DFT results

Formula  Case  Theory  Remark  ¹³C Fermi contact term a [MHz]  Axial component b of the carbon-13 hyperfine tensor (A∥ = a + 2b) [MHz]
4H-SiC  Ir_i center, 4H polytype, charge +2, spin 1/2, about Cs symmetry, nucleus: C with 4 Si at 1.86 to 2.04 Å and 1 Ir at 2.22 Å, 2.22 Å from the atom with the most spin  r2SCAN on HSE06 geometries  this charge is never the stable one; sensitive to the k-mesh; in a test radical the isotropic part was over 25% off the all-electron value  37.4  5.90
diamond (C)  v_C–Mg_C, charge +1, spin 3/2, about C2h symmetry, nucleus: C with 4 C at 1.53 to 1.56 Å, 4.46 Å from the atom with the most spin, mean of 4 alike  r2SCAN on HSE06 geometries  a state with opposed spins is lower; the ground state is unsure; in a test radical the isotropic part was over 25% off the all-electron value  5.72  0.87